DFT results

crystal; space group; functional; result
tetragonal Zn₃BeAl₈O₁₆; I-42d, #122; r2SCAN meta-GGA; average volume per atom 9.1 Å³ per atom
tetragonal Gd₃Mg₂Si₃O₁₁N; I-4, #82; r2SCAN meta-GGA; "modulus of rigidity (G) 93 GPa; tensile modulus 234 GPa"